Calculated properties

| Crystal | Symmetry | Theory | Remark | Energy of mixing from In4GaAs5 and In4GaSb5 in the Imm2 structure [meV/atom] |
|---|---|---|---|---|
| GaIn<sub>4</sub>Sb<sub>2</sub>As<sub>3</sub> | #8 | SCAN | doubtful: it includes the strain energy of another functional's geometry | 23.96 |